Simulation summary

Within r2SCAN, a Zn atom (bonded to 5 O; to 4 O without the defect; 2.58 Å from the defect) at interstitial H (charge -1; as a hydroxyl; nearest metals Ga at 2.6 Å, Zn at 2.6 Å, Ga at 2.7 Å, Zn at 2.7 Å and In at 3.0 Å) in amorphous InGaZnO4 quenched at 270 K/ps (remark: not checked against measurements; a learned potential made the glass; it may ionize in a larger cell; metals trap two of the electrons, and in HSE06 such forms are almost never as stable as charge +1; includes a lasting rearrangement of the glass; without the cell's charged background, about 0.2 eV higher per unit of positive charge; with the core hole its sign may differ) is found to have an initial-state Zn 1s binding-energy shift (relative to its element's mean in the defect-free film) of 0.12 eV and an initial-state Zn 1s binding-energy shift (relative to the same atom without the defect) of 0.40 eV.